First-principles data

When monoclinic CaMgF4 in P2/c, No. 13 is calculated with DFT-HSE06, the calculated Eg^dir is 9.38 eV.
We ran DFT-HSE06 on orthorhombic CsCuO2 in Cmcm, No. 63 and found that its calculated Eg^dir is 3.29 eV.
Experimentally, Cu2ZnSiTe4 (tetragonal, I-42m) has a band gap of 1.47 eV. We ran DFT-HSE06 on Cu2ZnSiTe4 in I-4 and found that its calculated Eg^dir is 1.45 eV and its bandgap calculated with spin–orbit coupling (SOC) is 1.04 eV.
We ran r2SCAN+U on KCrF3 in C2/m and found that its calculated Eg^dir is 2.13 eV.
When Ba3CrO6 in Cmc21 is calculated with DFT-HSE06, the calculated Eg^dir is 2.25 eV, the mass density is 4.51 g/cm3 and the energy relative to competing phases is 22 meV per atom.
When orthorhombic Sr2Sn in Pnma, No. 62 is calculated with DFT-HSE06, the calculated Eg^dir is 0.59 eV.
We ran r2SCAN+rVV10 on tetragonal CaSn3Te4 in P4/mmm, No. 123 and found that its calculated Eg^dir is 0.26 eV.
We ran DFT-HSE06 on rhombohedral AgMgF3 in R-3c, No. 167 and found that its calculated Eg^dir is 4.70 eV.
Experimentally, AgInTe2 (I-42d) has a smallest direct gap of 1.12 eV (300 K, absorption). When chalcopyrite AgInTe2 is calculated with DFT-HSE06, the calculated Eg^dir is 0.99 eV.
We ran DFT-HSE06 on LiTcO4·3H2O in P63mc and found that its calculated Eg^dir is 5.08 eV and its bandgap calculated with spin–orbit coupling (SOC) is 5.04 eV.
When tetragonal In2GeTe in I-42d, No. 122 is calculated with DFT-HSE06, the calculated Eg^dir is 0.50 eV.
When monoclinic Cs2Mo3O10 in C2/c, No. 15 is calculated with r2SCAN+U, the calculated Eg^dir is 3.97 eV.
When monoclinic AgBiBr4 in P2/m, No. 10 is calculated with DFT-HSE06, the calculated Eg^dir is 2.48 eV.
We ran DFT-HSE06 on tetragonal LaZn2PN4 in I-42m, No. 121 and found that its calculated Eg^dir is 3.70 eV.
We ran r2SCAN+rVV10 on cubic GaAl3Sb4 in P-43m, No. 215 and found that its calculated Eg^dir is 0.98 eV.
When orthorhombic PbGaO(BO3) in Pnma, No. 62 is calculated with r2SCANh, the calculated Eg^dir is 4.48 eV, the mass density is 6.83 g/cm3 and the energy relative to competing phases is -25 meV per atom.